When Si5O(PO4)6 (space group R-3) is calculated with DFT-r2SCAN, the highest polar LO phonon frequency is 1320 cm^-1.
When La2MgGeO6 (space group R-3) is calculated with DFT-r2SCAN, the highest polar LO phonon frequency is 692 cm^-1.